DFT results

When In4N2PSb (Cm, #8) (under biaxial strain of +2% in the (001) plane) is calculated with PET-OMat-S (machine-learned potential), the energy relative to the unstrained structure is 4.514 meV/atom and the mean in-plane normal stress in the tension-positive convention is 1.565 GPa. We ran SevenNet-l3i5 (machine-learned potential) on NiZnInSb (P3m1, #156) (under biaxial strain of +1.5% in the (0001) plane) and found that its energy relative to the unstrained structure is 3.313 meV/atom and its mean in-plane normal stress in the tension-positive convention is 1.747 GPa. When Nb2Ru4CuAl3 (Amm2, #38) (under biaxial strain of +1.6% in the (010) plane) is calculated with PET-MAD-S 1.6 (machine-learned potential), the energy relative to the unstrained structure is 6.707 meV/atom and the mean in-plane normal stress in the tension-positive convention is 4.464 GPa. When P2Se3 (P21/c, #14) (+2.4% axial strain along [100] at fixed cross-section) is calculated with PBE+D3(BJ), the energy relative to the unstrained structure is 2.328 meV/atom and the uniaxial stress (tension positive) is 1.465 GPa.